Simulation summary

crystal & space group & case & functional & surface energy per unit area [J m-2] \\
\hline
Ti$_4$Co$_{25}$(211) surface & I-43m & - & DFT (r2SCAN) & 2.51 \\
Hf3N & P6322 & (11-21) surface & DFT (r2SCAN) & 2.18 \\